DFT results

amorphous HfO2 with 6.7 OH per nm², reaction O-H* + HfCp(OMe)3 → O-Hf(C5H5)(OMe)2* + MeOH (HfCp(OMe)3 = (cyclopentadienyl)trimethoxohafnium) at a full inhibitor layer of (dimethylamino)trimethylsilane (bound by SiMe3(NMe2) + H* → SiC3H9* + C2H7N; 2.5 per nm²), 1.19 nm² cell, gas at 10 Pa
functional: transition-state theory on optB88-vdW//r2SCAN+rVV10
remark: not checked against measurements; one patch of a glass that a learned potential made; with estimated vibrations
Arrhenius activation energy referenced to the adsorbed state at 250 °C: 1.13 eV
lg(k/s⁻¹) for the reaction starting from the adsorbed state, 250 °C: -3.7
log10(k_−1/s⁻¹) for the reverse step at 250 °C: 11.3
log10 of the reactive uptake coefficient at 250 °C: -12.0

pristine NiSi(010) in the Pnma setting, where b is the smallest lattice parameter, reaction Ru(EtCp)2 → Ru(EtCp)* + EtCp* (Ru(EtCp)2 = bis(ethylcyclopentadienyl)ruthenium) at a full inhibitor layer of butanethiol (bound by BuSH → C4H9S* + H*; 4.4 per nm²), less one molecule per cell,, 10 Pa gas pressure, 1.13 nm² cell
functional: transition-state theory on r2SCAN+rVV10
remark: not checked against measurements; from a constrained structure, not a true saddle; the final products' energy is unknown; the reference layer relaxed to a lower form; the slab has a lower form; with estimated vibrations
log10 of the site-normalised net rate (s⁻¹) at 150 °C, parallel reactions not considered: -44.6
log10 of the site-normalised net rate (s⁻¹) at 250 °C, parallel reactions not considered: -36.4
log10 of the site-normalised net rate (s⁻¹) at 350 °C, parallel reactions not considered: -30.7

bare platinum(111) versus amorphous SiO2, OH coverage 4.1 nm⁻², initial uptake of (2,4-dimethylpentadienyl)(ethylcyclopentadienyl)ruthenium with no inhibitor, partial pressure of the precursor: 10 Pa
functional: transition-state theory on r2SCAN+rVV10 (no better than guessing on published processes)
remark: this method missed its lab check on sticking probabilities; first steps on ideal surfaces, not a film's selectivity; one patch of a glass that a learned potential made; the slab has a lower form; this approach missed its lab check on selectivity; uptake on Pt(111) may be too high; uptake on SiO2 is rough
log10(R_Pt(111)/R_SiO2) for uptake at 250 °C: 7.1
log10(R_Pt(111)/R_SiO2) for uptake at 350 °C: 5.8

bare Mo(110), reaction Mo(CO)6 → Mo(CO)5* + CO* at a full inhibitor layer of ethanethiol (bound by EtSH → C2H5S* + ½ H2; 5.9 per nm²), less one molecule per cell,, 1.54 nm² cell, gas at 10 Pa
functional: transition-state theory on optB88-vdW//r2SCAN+rVV10
remark: not checked against measurements; from a constrained structure, not a true saddle; the inhibitors move aside, over an unknown barrier; the top may be a constrained point on the way into the layer; with estimated vibrations
lg(k/s⁻¹) for the reaction starting from the adsorbed state, 250 °C: -1.1

disordered RuO2 layer on Ru(0001), with 3.8 OH per nm² (a model of ruthenium's native oxide), reaction RuCpEt(CO)2 → C9H9O2Ru* + H* (by C-H scission; RuCpEt(CO)2 = dicarbonyl(cyclopentadienyl)(ethyl)ruthenium), 1.57 nm² cell
functional: rev-vdW-DF2//r2SCAN+rVV10
remark: r2SCAN+rVV10 missed its lab check on barriers; its electronic state is in doubt; one patch of a glass that a learned potential made
energy barrier with respect to the adsorbed state: 0.61 eV
apparent barrier (transition state vs. separated reactants): -0.20 eV

Si0.5Ge0.5(100), with OH on each dimer's Si and H on its Ge, on alternate sides of the row, full inhibitor layer of aniline (bound by aniline → C6H6N* + H*, opening a bond of the surface), 1.22 nm² cell, 3.3 molecules per nm²
functional: HSE06-D3(BJ)//r2SCAN+rVV10
remark: r2SCAN+rVV10 missed its lab check on layers' densities and losses; this layer may not form
mean per-molecule reaction energy (ΔE): -0.66 eV

m-ZrO2(-111) hydroxylated with 4.5 bridging OH nm⁻², reaction O-H* + Ru(EtCp)(dmpd) → O-Ru(dmpd)* + EtCpH (Ru(EtCp)(dmpd) = (2,4-dimethylpentadienyl)(ethylcyclopentadienyl)ruthenium), 10 Pa gas pressure, 1.33 nm² cell
functional: transition-state theory on r2SCAN+rVV10
remark: this method missed its lab check on sticking probabilities; crowded by its periodic images
log10 of the pre-exponential factor for the reaction from the adsorbed state in s⁻¹ at 250 °C: 13.1
lg(k/s⁻¹) for the reaction starting from the adsorbed state, 250 °C: -2.2

clean W(110), reaction [C4H9S]* + Mo(NMe2)4 → NMe2* + [C4H9S]Mo(NMe2)3 (Mo(NMe2)4 = tetrakis(dimethylamido)molybdenum) at a full inhibitor layer of butanethiol (bound by BuSH → C4H9S* + ½ H2; 6.1 per nm²), less one molecule per cell,, 10 Pa gas pressure, 1.48 nm² cell
functional: transition-state theory on r2SCAN+rVV10
remark: not checked against measurements; from a constrained structure, not a true saddle; the final products' energy is unknown; the reference layer relaxed to a lower form; with estimated vibrations
log10 of the site-normalised net rate (s⁻¹) at 150 °C, parallel reactions not considered: -63.6
log10 of the site-normalised net rate (s⁻¹) at 250 °C, parallel reactions not considered: -52.6
log10 of the site-normalised net rate (s⁻¹) at 350 °C, parallel reactions not considered: -45.1